Calculations on Lu on Hf's site next to a vacancy of O in monoclinic HfO2 (space group P21/c) (charge -1, on the O site with 4 Hf at 2.14 to 2.25 Å, atom: Lu with 6 O at 2.14 to 2.29 Å, part of the defect) with r²SCAN (remark: the vacancy's electrons may be shared out unevenly) yield a ground-state partial charge on lutetium from Bader analysis of 2.09 e.